Calculated properties

rutile TiO₂ in P4₂/mnm, tetragonal, F atom occupying an O lattice site (F_O), charge 0, spin 1/2, about Cs symmetry, nucleus: Ti with 5 O at 1.98 to 2.04 Å and 1 F at 2.08 Å, with the most spin; DFT-HSE06 (remark: hardly checked against measurements for such a metal; much of the isotropic part may be the PAW potential's error; the orbital term is left out, and may be large); smallest-magnitude principal value of the ⁴⁷Ti hyperfine tensor 15.1 MHz; principal titanium-47 hyperfine parameter of intermediate magnitude 25.0 MHz; principal value of A(⁴⁷Ti) with the largest magnitude 64.0 MHz; core-polarization contribution to the ⁴⁷Ti isotropic hyperfine coupling 52.0 MHz
tetragonal SrTiO3 in I4/mcm, vacancy of O next to a vacancy of Ti, charge -1, spin 1/2, on the O site with 4 Sr and 2 Ti at a mean 2.49 Å, about C1 symmetry, nucleus: Ti with 6 O at 1.85 to 2.08 Å, 3.94 Å from the atom with the most spin; DFT-HSE06 (remark: this charge is never the stable one; some of the distortion may be the host's own); smallest-magnitude principal value of the ⁴⁷Ti hyperfine tensor 0.46 MHz; principal titanium-47 hyperfine parameter of intermediate magnitude 0.83 MHz; principal value of A(⁴⁷Ti) with the largest magnitude 0.88 MHz; core-polarization contribution to the ⁴⁷Ti isotropic hyperfine coupling -0.25 MHz
4H-SiC in P63mc, interstitial Ti, 4H polytype, charge +2, spin 1, about C3v symmetry, nucleus: Ti with 6 C at 2.09 to 2.34 Å and 6 Si at 2.22 to 2.53 Å, part of the defect and with the most spin; DFT-HSE06 (remark: transition-metal guests' couplings missed their lab check; much of the isotropic part may be the PAW potential's error; the orbital term is left out, and may be large); smallest-magnitude principal value of the ⁴⁷Ti hyperfine tensor 17.4 MHz; principal titanium-47 hyperfine parameter of intermediate magnitude 17.4 MHz; principal value of A(⁴⁷Ti) with the largest magnitude 28.0 MHz; core-polarization contribution to the ⁴⁷Ti isotropic hyperfine coupling 33.5 MHz